First-principles data

## Nb2RePtB5 (P-3m1, trigonal)
r2SCAN meta-GGA results
modulus of rigidity: 157 GPa
elastic modulus (E): 399 GPa

## Pd2OsTe6 (P-31m, trigonal)
r2SCAN+rVV10 results
modulus of rigidity: 23 GPa
elastic modulus (E): 63 GPa

## K2Sc9Te10 (P-3m1, trigonal)
r2SCAN+rVV10 results
modulus of rigidity: 26 GPa
elastic modulus (E): 66 GPa

## Pt6Cu2Be (P-31m, trigonal)
r2SCAN meta-GGA results
modulus of rigidity: 74 GPa
elastic modulus (E): 200 GPa